Simulation summary

When La4FeGa3O12 (P-1) is calculated with r²SCAN+U, the density of states effective mass for electrons is 16 mₑ, the effective density of states at the conduction band edge at 300 K is 1.6e+21 cm⁻³, the spacing of the two lowest conduction bands in the spin channel of the CBM is 0.01 eV, the hole eff. mass is 2.8 mₑ, the valence-band density-of-states effective mass is 4.8 mₑ and the effective DOS Nv (T = 300 K) is 2.7e+20 cm⁻³. We ran r2SCAN on 193Ir Mössbauer spectroscopy of V₆NiIr₅ (P2/m) and found that its site-averaged isomer shift δIS (rel. to Ir metal) is 1.47 mm/s. When NaCdAsO₄ (Pnma) is calculated with r2SCAN, the incompressibility is 80 GPa. When Ba2AuZn3 (Fmmm) is calculated with r2SCAN, the Drude plasma frequency is 4.14 eV, the Fermi velocity vF (rms) is 5.79 ×10⁵ m/s, the ρ0λ product is 18.1 ×10⁻¹⁶ Ω m², the minimum plasma frequency is 3.80 eV, the ħω_p (max) is 4.35 eV and the ρ × λ (best axis) is 17.8 ×10⁻¹⁶ Ω m². We ran r2SCAN on ErMoO4Br (P-1) and found that its shear modulus G is 27.2 GPa, its E is 70.4 GPa, its Poisson's ratio σ is 0.29, its ρ is 5.55 g/cm3, its bulk modulus under hydrostatic loading is 56.3 GPa and its universal elastic anisotropy (AU) is 1.4. When MgAuZn (P6̄2m) is calculated with r2SCAN, the N(EF) with SOC is 0.24 per eV per atom. We ran r²SCAN+rVV10 on Ba₃SiO (Pnma) and found that its shortest Ba–O distance is 2.72 angstrom and its shortest Ba–Si distance is 3.30 angstrom. When Li₃AmBr₆ (C2) is calculated with r²SCAN+rVV10, the mean Bader basin volume V_Bader of Li is 3.9 Å³, the mean Bader basin volume V_Bader of Am is 20.5 Å³ and the mean Bader basin volume V_Bader of Br is 38.2 Å³. When NbNi₂Rh (Pmmn) is calculated with r2SCAN, the formation energy is -0.38 eV atom⁻¹. We ran r²SCAN+rVV10 on the 121Sb Mössbauer spectrum of La6SbS4 (Cmcm) and found that its δIS (Sb, rel. to InSb) is 1.25 mm/s, its eQV_zz(Sb) is 4.40 mm/s, its EFG Vzz (Sb) is -10.0 ×10²¹ V/m² and its Sb quadrupolar asymmetry parameter ηQ is 0.33. When K₄TlCe₃Se₈ (R3̄m) is calculated with r²SCAN+rVV10, the Ce spin moment magnitude (with SOC) is 0.78 Bohr magnetons and the total spin moment (SOC included) is 2.36 μB per formula unit. When NaGdHgF₆ (P3) is calculated with r²SCAN shifted to the HSE06 gap, the E_onset (direct absorption, α = 1/μm) is 5.91 eV, the computed absorption onset energy minus bandgap is 0.52 eV, the E_onset (direct absorption, α = 10/μm) is 6.30 eV, the direct-transition absorption coefficient α(589 nm) is 0.00 per μm and the photovoltaic efficiency limit of a 0.5 μm film from direct optical transitions is 0.0 %.